Computed values

* Ta at the (11-22)[1-100] symmetric tilt grain boundary in hcp Ru, 1.06 at/nm² of solute: RPBE (remark: the same calculation in r2SCAN missed its lab check) impurity segregation energy at its preferred segregation site, relative to its preferred site in bulk ruthenium (negative if bound) -0.33 eV